Computed values

crystal & system & method & remark & ¹⁷O quadrupole coupling C_Q (eQV_zz/h) [MHz] \\
\hline
amorphous In-Ga-Zn oxide (In:Ga:Zn = 1:3:2) & O atom (bonded to 2 Ga and 1 Zn; to 3 Ga without the defect; 1.59 Å from the defect) at an O vacancy holding one H (charge +1; as H on metal; the missing O was bonded to 2 Ga and 1 Zn; nearest metals Ga at 1.7 Å, Zn at 1.9 Å, Ga at 2.1 Å, Ga at 2.9 Å and In at 3.5 Å) & HSE06 on r2SCAN geometries & such values missed their lab check; a learned potential made the glass & 5.24 \\
In-Ga-Zn oxide (amorphous, 2:1:1 metal atomic ratio) & O atom (bonded to 3 In at 2.06 to 2.15 Å), defect-free, melt-quenched sample 4 & LAK on r2SCAN geometries & such values missed their lab check; a learned potential made the glass & 5.05 \\